Simulation summary

When SnNbMo₂S₈ (space group Amm2) is calculated with rVV10, the density of states within about 0.4 eV of the Fermi energy is 0.463 states/eV per atom.
When W₂MoHfSi₄ (space group Pmmm) is calculated with GGA-PBEsol, the density of states within about 0.2 eV of the Fermi energy is 0.556 states/eV per atom.
When Ni₂CuCo₃ (space group P3m1) (at the lattice parameters of Co₃PtNi₂) is calculated with GGA-PBEsol, the density of states within about 0.2 eV of the Fermi energy is 1.096 states/eV per atom, the spin polarisation of the electronic states near the Fermi level is -69.39 % and the max. atomic spin moment ms is 1.693 μB.
We ran AM05 on La₂BaO₂ (space group I4/mmm) (+3% (110) biaxial strain, out-of-plane dimension fixed) (remark: doubtful: it relaxed to a cell whose proportions differ from the given one's by over 8%) and found that its density of states within about 0.2 eV of the Fermi energy is 1.062 states/eV per atom, its E(ε) − E(0) is 9.903 meV atom⁻¹ and its mean biaxial stress (tension positive) is 1.833 GPa.
We ran r²SCAN+rVV10 on Sn2ZnS3 (space group I4/mmm) and found that its min. optical phonon freq. at Γ (imag. as negative) is -140.4 cm-1.
When SnGeTe₄ (space group P4̄2c) is calculated with MACE-MPA-0 (machine-learned potential) (remark: without LO-TO splitting), the top zone-centre optical mode is 210 cm-1.
We ran PET-OMat-S (machine-learned potential) on CoMg₂As₂O₈ (space group P1̄) and found that its cell volume per atom is 12.7 Å³ per atom.
We ran r²SCAN on SrGe₂Se₃ (space group Immm) and found that its cell volume per atom is 25.4 Å³ per atom.
When HgLi₂GeS₃Se (space group Cm) is calculated with GGA-PBEsol, the ρ_calc is 4.385 g/cm³, the nearest-neighbor distance averaged over all atoms is 2.333 Å, the lattice parameter a is 7.957 Å, the b is 7.864 Å, the lattice parameter c is 6.837 Å and the cell angle beta (conventional cell) is 125.1 deg.
We ran AM05 on ZnPb₄SeTe₄ (space group R3m) (remark: doubtful: it includes the strain energy of another functional's geometry) and found that its ΔHf is -0.23 eV/atom.
When Au₃Li₂La (space group P4/mmm) is calculated with PBEsol+SOC, the computed band gap Eg is 0.00 eV.
We ran GGA-PBEsol on Nb₃Zr₃Ge₂Si (space group P6̄2m) and found that its ΔHf is -0.52 eV/atom.
When SnCdMg₂Se₄ (space group C2) is calculated with r²SCAN, the cell volume per atom is 23.0 Å³ per atom.
When VInAgF₆ (space group F4̄3m) is calculated with HSE, the total magnetic moment per atom is 0.11 μB/atom.
When Zn₂CuBa (space group Cmcm) is calculated with r²SCAN, the density of states within about 0.2 eV of the Fermi energy is 0.458 states/eV per atom.
When AlW₆Mo (space group R3̄m) is calculated with HSE, the computed band gap Eg is 0.00 eV.
When HgCuAgSiSe₄ (space group I4̄) is calculated with PBEsol+D3(BJ), the spectral reflectance at 589 nm is 28.62 %, the 589 nm refractive index is 2.993, the absorption index k at 589 nm is 0.909, the 193 nm refractive index is 1.865 and the absorption index k at 193 nm is 1.860.
When Ir3Ni2Cu (space group P3m1) is calculated with r²SCAN, the ρ_calc is 16.29 g/cm³, the nearest-neighbor distance averaged over all atoms is 2.556 Å, the lattice parameter a is 2.676 Å, the lattice parameter c is 12.45 Å and the ⟨d⟩ from the Ir site to its 12 NNs is 2.648 Å.
When MoTa₂S₄Se₂ (space group P6̄m2) (+3% (0001) biaxial strain, out-of-plane dimension fixed) is calculated with r²SCAN+rVV10, the spectral reflectance at 589 nm is 31.78 %, the 589 nm refractive index is 3.500, the absorption index k at 589 nm is 0.520, the 193 nm refractive index is 1.820 and the absorption index k at 193 nm is 1.814.
When ZrNaPO₅ (space group C2/c) (+3.6% (001) biaxial strain, out-of-plane dimension fixed) is calculated with HSE06+BSE, the median photon energy of the optical transitions is 8.558 eV.
We ran SevenNet-0 (machine-learned potential) on NiBaTe₂O₈ (space group R3̄) and found that its min. optical phonon freq. at Γ (imag. as negative) is 57.05 cm-1.
We ran HSEsol on stannite CZGSe (space group I4̄2m) (external pressure of 1 GPa) and found that its computed band gap Eg is 0.80 eV. In the lab, Cu2ZnGeSe4 (phase not stated) at ambient pressure shows a band gap of 1.63 eV (direct).
When Li₂N₂C₂SO (space group Pm) is calculated with r²SCAN+D3(BJ), the electron band mass is 1.61 m0.
When phosphorus (P) (space group R3̄m) (initial structure: R3̄m) is calculated with HSE06+D3(BJ), the density of states within about 0.2 eV of the Fermi energy is 0.095 states/eV per atom.
We ran PBEsol+SOC on CoRh₂Ge (space group I4/mmm) and found that its density of states within about 0.2 eV of the Fermi energy is 1.012 states/eV per atom, its max. atomic spin moment ms is 1.600 μB and its maximum absolute m_orb over all atomic sites is 0.112 μB.
When GaIn₃Zn₂Mg₁₂ (space group P6̄) ((101̄0) biaxial strain, ε = +2%) is calculated with GGA-PBEsol, the cell volume per atom is 21.3 Å³ per atom.
We ran GGA-PBEsol on AuCs₂As (space group Cmcm) and found that its cell volume per atom is 35.3 Å³ per atom.
When CsCl-type iron monosilicide is calculated with MACE-MPA-0 (machine-learned potential), the cell volume per atom is 10.2 Å³ per atom.
When Nb15In (space group Pm-3m) is calculated with PET-OMat-S (machine-learned potential), the Hill-averaged shear modulus GH is 18.99 GPa, the aggregate Young's modulus Y (VRH) is 54.80 GPa, the elastic constant C11 is 218.5 GPa, the elastic constant C12 is 129.9 GPa, the elastic constant C44 is 9.88 GPa and the Poisson's ratio (Voigt–Reuss–Hill average) is 0.443.
We ran PBE+U on PbMnO2 (space group R-3m) and found that its cell volume per atom is 14.6 Å³ per atom.
We ran r²SCAN on Hg₂CdMgSe₄ (space group I4̄2m) ((110) biaxial strain, ε = +2%) and found that its computed min. direct gap is 0.479 eV.
We ran r²SCAN+D3(BJ) on hydrogen bromide phase III (space group Cmc2₁) (+2.4% (001) biaxial strain, out-of-plane dimension fixed) and found that its electron band mass is 0.40 m0.